DFT results

Calculations on Ti$_3$MoS$_4$Se$_2$Te$_2$ (Cm) with r²SCAN+D3(BJ) yield an average distance d$_{avg}$ from Mo to the 6 nearest atoms of 2.572 Å and an average distance d$_{avg}$ from Ti to the 6 nearest atoms of 2.543 Å. Calculations on Hf$_4$Ta$_3$MoGe$_4$ (Pm) with r2SCAN yield an average distance d$_{avg}$ from Mo to the 6 nearest atoms of 2.676 Å and an average distance d$_{avg}$ from Ta to the 6 nearest atoms of 2.697 Å.